Calculated properties

Formula & Symmetry & Method & Result \\
\hline
Ba3Mo2O6N2 & R-3m & r²SCAN & formation energy -2.36 eV/atom \\
MgHgNiF6 (magnesium mercury nickel fluoride) & P-31c & r2SCAN+U & volume 12.8 Å³/atom \\
Sr2Pd4SnSi3 (strontium palladium tin silicide) & P-4m2 & r²SCAN & interband ε2 (0.5 eV) 45; interband ε2 (0.75 eV) 49; interband ε2 (1 eV) 41; interband ε2 (1.25 eV) 27; interband ε2 (1.5 eV) 23; interband ε2 (2 eV) 11 \\
Cs2PbCu2Cl6 (cesium lead copper chloride) & C2/m & r2SCAN+rVV10 shifted to the HSE06 gap & onset of direct absorption at 1 per μm 3.53 eV; calculated onset above band gap 0.27 eV; onset of direct absorption at 10 per μm 3.85 eV; direct absorption at 589 nm 0.00 per μm; efficiency of an ideal solar cell 0.5 μm thick by direct absorption 1.1 % \\